First-principles data

hexagonal Hf4ZnGaN2 (space group P-6m2)
functional: GGA-PBEsol
DOS within ~0.4 eV of EF: 0.316 states/eV per atom

orthorhombic In2Ga2Al2P3N3 (space group Pmm2)
functional: r²SCAN
a-axis length: 3.685 Å
cell parameter along the b axis: 3.545 Å
cell length c: 15.33 Å
mass density: 4.626 g/cc
mean distance to the closest neighbouring atom: 2.122 Å
N–neighbour distance averaged over the 4 closest atoms: 2.092 Å

cubic Ti6PdAu (space group Pm-3)
functional: TM
DOS within ~0.4 eV of EF: 1.227 states/eV per atom

(0 1 0) monoclinic NaBi2NbO6 surface (space group P2_1/c), film thickness 12.1 Å
functional: GAM
remark: doubtful: it includes the strain energy of another functional's geometry
surface energy per unit area: 0.3 J/m2

tetragonal LaTiAlGe2 (space group I-4m2), substitutional molybdenum impurity at the titanium site (MoTi), 1 out of 5
functional: DFT-LDA
remark: doubtful: it includes the strain energy of another functional's geometry
substitution energy E_sub: 1.2 eV

tetragonal NiAlNO (space group P4/nmm)
functional: HSE
DOS within ~0.2 eV of EF: 0.096 states/eV per atom

tetragonal Ca2ZrPt3Ge4 (space group P-4m2), neutral platinum vacancy (VPt) (8-fold site), 30-atom cell, chemical potentials of the pure elements
functional: r²SCAN
energy of formation: 2.7 eV

tetragonal Y5PtS4 (space group I4/mmm), neutral yttrium vacancy (VY) (next to 1 Pt and 5 S), periodic cell with 30 atoms
functional: r²SCAN
DOS within ~0.4 eV of EF: 0.458 states/eV per atom

tetragonal Al4NPAs2 (space group I-42m)
functional: mBEEF
heat of formation: -0.8 eV/atom

Ge2STe (space group Pmc21), sheet, 4 layers
functional: SG4
remark: doubtful
electron affinity: 3.5 eV

rhombohedral Ti2Ta2Ru3Cu (space group R3m)
functional: HSE
remark: doubtful: it includes the strain energy of another functional's geometry
heat of formation: -0.5 eV/atom

(0 1 0) monoclinic Ag2HgGeSSe3 surface (space group Cm), film thickness 8.3 Å
functional: HSE
electron affinity: 4.3 eV